DFT results

Q: What does r2SCAN give for AlB2-type YbB2?
A: The mean Bader basin volume V_Bader of Yb is 13.2 Å^3 and the mean Bader basin volume V_Bader of B is 10.7 Å^3.

Task: estimate the r2SCAN result for monoclinic LaGaGe2O7 (space group P2_1/c, no. 14).
Answer: mean Bader basin volume V_Bader of La 17.5 Å^3, mean Bader basin volume V_Bader of Ga 8.0 Å^3, mean Bader basin volume V_Bader of Ge 7.8 Å^3 and mean Bader basin volume V_Bader of O 14.2 Å^3

Task: estimate the r2SCAN result for tetragonal Ca2IrAuC (space group P4/mmm, no. 123).
Answer: mean Bader basin volume V_Bader of Ca 13.3 Å^3, mean Bader basin volume V_Bader of Ir 26.6 Å^3, mean Bader basin volume V_Bader of Au 33.5 Å^3 and mean Bader basin volume V_Bader of C 13.3 Å^3

Task: estimate the r2SCAN result for hexagonal Y3AgSnS7 (space group P6_3, no. 173).
Answer: mean Bader basin volume V_Bader of Ag 17.5 Å^3, mean Bader basin volume V_Bader of Y 14.9 Å^3, mean Bader basin volume V_Bader of Sn 16.0 Å^3 and mean Bader basin volume V_Bader of S 25.9 Å^3

Q: What does r2SCAN give for orthorhombic BaPd5P2 (space group Immm, no. 71)?
A: The mean Bader basin volume V_Bader of Ba is 23.8 Å^3, the mean Bader basin volume V_Bader of Pd is 17.9 Å^3 and the mean Bader basin volume V_Bader of P is 15.0 Å^3.

Q: What does r2SCAN give for Sr3Ag2 (space group R-3)?
A: The mean Bader basin volume V_Bader of Sr is 28.0 Å^3 and the mean Bader basin volume V_Bader of Ag is 47.5 Å^3.

Task: estimate the r2SCAN result for tetragonal Ca2RuIr3Ge4 (space group P-4m2, no. 115).
Answer: mean Bader basin volume V_Bader of Ca 13.1 Å^3, mean Bader basin volume V_Bader of Ru 19.4 Å^3, mean Bader basin volume V_Bader of Ir 24.1 Å^3 and mean Bader basin volume V_Bader of Ge 15.5 Å^3

Q: What does r2SCAN give for orthorhombic MoCrB3 (space group Cmcm, no. 63)?
A: The mean Bader basin volume V_Bader of Mo is 11.3 Å^3, the mean Bader basin volume V_Bader of Cr is 9.0 Å^3 and the mean Bader basin volume V_Bader of B is 7.7 Å^3.

Task: estimate the r2SCAN+rVV10 result for chalcopyrite LiInTe2.
Answer: mean Bader basin volume V_Bader of Li 4.0 Å^3, mean Bader basin volume V_Bader of In 24.5 Å^3 and mean Bader basin volume V_Bader of Te 51.1 Å^3

Task: estimate the r2SCAN result for cubic ScRhPdSb (space group F-43m, no. 216).
Answer: mean Bader basin volume V_Bader of Sc 10.2 Å^3, mean Bader basin volume V_Bader of Rh 19.6 Å^3, mean Bader basin volume V_Bader of Pd 18.3 Å^3 and mean Bader basin volume V_Bader of Sb 20.2 Å^3

Q: What does r2SCAN give for orthorhombic Y2Ga3 (space group Cmcm, no. 63)?
A: The mean Bader basin volume V_Bader of Y is 17.5 Å^3 and the mean Bader basin volume V_Bader of Ga is 25.2 Å^3.

Task: estimate the r2SCAN result for orthorhombic Mg5MnRh6 (space group Cmmm, no. 65).
Answer: mean Bader basin volume V_Bader of Mg 5.1 Å^3, mean Bader basin volume V_Bader of Mn 11.0 Å^3 and mean Bader basin volume V_Bader of Rh 23.0 Å^3